At the DFT (PBE) level, ordered Cd0.5Mg0.25Zn0.25Se0.375Te0.625 (Pm) (remark: doubtful: it includes the strain energy of another functional's geometry) shows a mixing enthalpy with respect to Pm Cd4Zn4Se3Te5 and Pm Cd4Mg4Se3Te5 of 12.93 meV atom⁻¹.